Computed values

| formula | symmetry | case | method | remark | density of states within about 0.4 eV of the Fermi level [states/eV per atom] |
|---|---|---|---|---|---|
| In₃PdTi₂Zr₁₀ | P4mm, tetragonal | dopant pair: middle | HSE06 | - | 0.856 |
| CaZn | P63/mmc | Mg substituting for Ca, 25% Mg | v2-sregTM | - | 0.623 |
| GaTa₂C MAX phase | - | vanadium atom occupying a tantalum lattice site, site fraction 1/16 | HSEsol | - | 0.291 |
| ZnPd₂CoSc₄ | R3̄m, rhombohedral | - | r2SCAN | - | 0.600 |
| Cu₂Ag | C2/m, monoclinic | gold atom occupying a silver lattice site (Au(Ag)) (13-fold site), site fraction 1/12 | HSE06 | - | 0.241 |
| Cr | Pm3̄n, cubic | substitutional copper impurity (Cu(Cr)) (12-fold site), site fraction 1/32 | HSE06 | - | 0.464 |
| Cr₅B₂Ge | I4/mcm, tetragonal | - | SCAN | - | 0.957 |
| Ge₆Si₅C₃ | Cm, monoclinic | - | HSE06 | - | 0.023 |
| Ag₃Mg₄ | R3̄, rhombohedral | neutral magnesium-site vacancy (V(Mg)) (next to 7 Ag and 7 Mg), supercell size: 28 atoms | r2SCAN | - | 0.305 |
| UNaO₄ | R3̄m, rhombohedral | - | LDA+U | - | 0.349 |
| In₂MnZr₆ | P6̄2m, hexagonal | - | r2SCAN | - | 1.012 |
| ReZrS₄ | C2/m, monoclinic | - | BEEF-vdW | - | 0.434 |
| Pd₇ScSr₂P₃ | I4̄m2, tetragonal | neutral phosphorus-site vacancy (V(P)) (4-fold site), supercell size: 26 atoms | r2SCAN+SOC | - | 0.408 |
| L12 Ir₃Ta | - | platinum atom occupying an iridium lattice site (Pt(Ir)), site fraction 1/24 | MS-B86bl | - | 0.371 |
| RuWHfC | P6̄m2, hexagonal | neutral carbon-site vacancy (V(C)), supercell size: 32 atoms | PBEsol | - | 0.597 |
| TaHf₃N₄ | Pmm2, orthorhombic | titanium atom occupying a hafnium lattice site (Ti(Hf)) (site 2 of 3), site fraction 1/12 | MS-B86bl | - | 0.322 |
| Mg₂BaGe₂ | I4/mmm, tetragonal | lead atom occupying a magnesium lattice site (Pb(Mg)), site fraction 1/10 | MS2 | - | 0.373 |
| Pd₃Se₄ | R3̄m, rhombohedral | neutral selenium-site vacancy (V(Se)) (site 1 of 2), supercell size: 28 atoms | r2SCAN | - | 0.469 |
| TaPt | P4/nmm | neutral Ta-on-Pt antisite, 32-atom cell | r2SCAN+SOC | - | 0.568 |
| Sc3Te4 | Cmmm | - | mBEEF | - | 0.409 |
| Rh₅Sr₂Sb₄ | Fmmm, orthorhombic | germanium atom occupying an antimony lattice site (Ge(Sb)), site fraction 1/12 | r2SCAN+SOC | doubtful: a reported test of magnetic order or of stability may not show what is said of it | 0.489 |
| Ca₂Sr₅ | C2/m, monoclinic | neutral interstitial oxygen atom (Oᵢ), supercell size: 28 atoms | mBEEF | - | 1.050 |
| CaLaPdCu | F-43m | - | PBEsol | - | 0.628 |
| ScY₃La₃Se₈ | R3̄m, rhombohedral | neutral yttrium antisite on the lanthanum site (Y(La)), supercell size: 30 atoms | HSE06 | - | 0.411 |